compound, symmetry, functional, E_form [eV/atom]
rhombohedral BaSr2Ag2Sn2, "R-3m, #166", r2SCAN, -0.55
Mg5Au2In2, Cmce, r2SCAN, -0.30
tetragonal HfPt2Cu, "P4/mmm, #123", r2SCAN, -0.89
C14H6Br2S4, P21/c, r²SCAN+rVV10, 0.14
rhombohedral ordered Sr0.25Ca0.75Pd2, "R3m, #160", r2SCAN, -0.70
cubic Y4AuGa12, "Im-3m, #229", r2SCAN, -0.59
monoclinic Hf4MoS, "C2/m, #12", r2SCAN, -0.57
triclinic Ag2PbCuBr6, "P1, #1", r²SCAN+rVV10, -0.56